Computed values

Formula, Symmetry, System, Method, Remark, Defect concentration for a 10% reduction in lattice thermal conductivity at 300 K [cm^-3], Defect concentration for a 50% reduction in lattice thermal conductivity at 300 K [cm^-3]
monoclinic HfO₂, "P2₁/c, no. 14", "phosphorus atom occupying an oxygen lattice site, threefold O site, charge -1, P relaxed off the site, no free-carrier scattering, averaged over directions", r2SCAN + T-matrix and Boltzmann transport, this method missed its lab check on dopants that give free carriers; the defect's scattering is probably a little low; the host's anharmonic force constants fit less well than usual, 3.3e+19, 5.2e+20
monoclinic Ga₂O₃, -, "tungsten atom occupying a gallium lattice site, octahedral Ga site, charge +2, 1 unpaired electron, no free-carrier scattering, averaged over directions", r2SCAN + T-matrix and Boltzmann transport, this method missed its lab check on dopants that give free carriers; the defect's scattering is probably a little low; leaves out scattering by the defect's spin or reorientation, 3e+19, 5.4e+20
indium phosphide InP, -, "carbon atom occupying an indium lattice site, charge -1, C relaxed off the site, no free-carrier scattering", HSE06 (partly with r2SCAN force constants) + T-matrix and Boltzmann transport, "the same calculation in r2SCAN missed its lab check on dopants that give free carriers; the defect's scattering is probably a little low; rough, as its electronic state depends on the k-points", 1.7e+18, 2.5e+19
aluminum arsenide AlAs, -, "germanium atom occupying an arsenic lattice site, charge +1, 2 unpaired electrons, no free-carrier scattering", HSE06 (partly with r2SCAN force constants) + T-matrix and Boltzmann transport, "the same calculation in r2SCAN missed its lab check on dopants that give free carriers; the defect's scattering is probably a little low; leaves out scattering by the defect's spin or reorientation; rough, as its electronic state depends on the k-points", 2.5e+18, 3.4e+19
c-BN, -, "aluminum interstitial, charge +1, no free-carrier scattering", r2SCAN + T-matrix and Boltzmann transport, this method missed its lab check on dopants that give free carriers; the defect's scattering is probably a little low, 1.7e+18, 2.5e+19
aluminum nitride AlN, -, "magnesium interstitial, neutral, averaged over directions", r2SCAN + T-matrix and Boltzmann transport, this method missed its lab check, 2.9e+18, 4.2e+19
zinc blende AsB, -, "titanium atom occupying a boron lattice site, charge -1, 2 unpaired electrons, Ti relaxed off the site, like an interstitial beside a vacancy, no free-carrier scattering", HSE06 (partly with r2SCAN force constants) + T-matrix and Boltzmann transport, "the same calculation in r2SCAN missed its lab check on dopants that give free carriers; leaves out scattering by the defect's spin or reorientation; from a small supercell, whose images affect the defect strongly", 1.8e+17, 1.8e+18
zinc-blende GaAs, F-43m, "interstitial Co, charge +1, 2 unpaired electrons, no free-carrier scattering", HSE06 (partly with r2SCAN force constants) + T-matrix and Boltzmann transport, the same calculation in r2SCAN missed its lab check on dopants that give free carriers; the defect's scattering is probably a little low; leaves out scattering by the defect's spin or reorientation, 3.4e+19, 5e+20